{"compound": "CsIBr6", "space_group": "C2/m", "method": "PBEsol", "remark": "without LO-TO splitting", "ω_max(Γ) [cm-1]": 236}
{"compound": "NiCu₅Cr₂", "space_group": "I4/mmm", "method": "PET-OMat-S (machine-learned potential)", "bulk modulus B [GPa]": 125}
{"compound": "Sn₆Ge₇Pb₃", "space_group": "Pm", "method": "r2SCAN", "average Pb-site bond length (4 nearest neighbors) [angstrom]": 2.845}
{"compound": "Bi₂PbBa₂", "space_group": "Ibam", "method": "HSE06", "calculated energy band gap [eV]": 0.24}
{"compound": "AlW₃", "space_group": "P4/mmm", "method": "MS2", "remark": "doubtful", "mean Fermi velocity ⟨vF⟩ [10⁵ m/s]": 3.678}
{"compound": "CuAg₂OsO₄", "space_group": "P2/m", "method": "TASK", "DOS near EF (about ±0.2 eV) [states/eV per atom]": 0.457}
{"compound": "Sb₃Te₄", "space_group": "R3̄m", "method": "PET-OMAD-S (machine-learned potential)", "remark": "doubtful: it includes the strain energy of another functional's geometry", "formation energy from the elements [eV atom⁻¹]": -0.09}
{"compound": "Mg2Zn2SeTe3", "space_group": "P-4m2", "method": "PBEsol", "isotropic aggregate VS [km s⁻¹]": 1.869, "θD from the mean sound velocity [K]": 203.3}